Calculations on a neutral vanadium-site vacancy (next to 8 V) in NbV5Mo2 (I4/mmm) (32 atoms per supercell) with r2SCAN yield a density of states N(E) averaged over approximately E_F ± 0.4 eV of 1.237 states/eV per atom.

With PBEsol, we obtain for the In3GaPAs3 (11-20) surface (P3m1) (4.2 Å thick film) an IP of 5.4 eV.

With r2SCAN, we obtain for the Y2Pd6B (10-11) surface (R-3m) (9.7 Å thick film) a surface energy of 1.3 J m-2.

With optB86b-vdW, we obtain for MnPd6In (P4/mmm) a density of states N(E) averaged over approximately E_F ± 0.4 eV of 0.856 states/eV per atom, a DOS spin polarization near E_F of 4.80 % and a maximum site-projected spin moment of 3.794 μ_B.

Calculations on TiAg4Al (Cmmm) with EAM (force field) yield a cell volume per atom of 18 Å³ per atom.

Calculations on the CaWF6 (1 1 0) surface (Fm-3m) (8.9 Å thick film) with r2SCAN (remark: doubtful: the gap is so narrow that the bands may be crossed or inverted) yield a calculated E_g^dir of 0.032 eV.

With HSE06, we obtain for the BaAgBiS3 (0 0 1) surface (P21/m) (8.8 Å thick film) a mean nearest-neighbor separation of 2.704 angstrom, a slab thickness d between the centres of the outermost atoms of 6.546 angstrom and a minimum distance between any two atoms of 2.488 angstrom.

Calculations on a neutral phosphorus-site vacancy in HfV2P (Cmcm) (24 atoms per supercell) with r2SCAN yield a density of states N(E) averaged over approximately E_F ± 0.4 eV of 0.669 states/eV per atom.